Calculated properties

1. ScPt2Ag in I4/mmm, on the lattice of ScPt2Zn: HSE computed electronic band gap 0.0 eV
2. Ba2Mg3CdSb4 in C222: HSE computed electronic band gap 0.6 eV
3. Mg5Ag in R32, on the lattice of Mg5In: MS0 computed electronic band gap 0.0 eV
4. Nb2WSi6 in C222, on the lattice of V2WSi6: WC computed electronic band gap 0.0 eV
5. MgScCu2 in Fm-3m, +2% biaxial strain in the (111) plane: r²SCAN computed electronic band gap 0.0 eV
6. InGa2N2As in P3m1, +2.4% biaxial strain in the (10-10) plane: HSE computed electronic band gap 0.0 eV
7. NbWV4 in F-43m: AM05 computed electronic band gap 0.0 eV
8. Cs4Sr4AsPBi2 in I4mm: GW (G0W0 from HSE06) computed electronic band gap 1.6 eV